First-principles data

Q: What does HISS give for interstitial H in amorphous Sn-Zn oxide (Sn:Zn = 1:1) (mean over sites) (remark: a learned potential made the glass; not checked against measurements; leaves out levels buried in the valence band, so may be too shallow; some of its traps are shallow in r2SCAN, and may ionise in a larger cell)?
A: The filled defect level Ed − E_CBM (Kohn-Sham), charge -1, as a hydroxyl beside two trapped electrons is -1.48 eV.

Task: estimate the DFT-HSE06 result for an O vacancy in amorphous In2O3 (in cells of 150 atoms) (mean across 9 O positions with 3-fold coordination by In) (remark: a learned potential made the glass; probably too shallow; leaves out levels buried in the valence band; some of its traps are shallow in r2SCAN, and may ionise in a larger cell).
Answer: occupied defect Kohn–Sham eigenvalue relative to the CBM, charge 0 -0.56 eV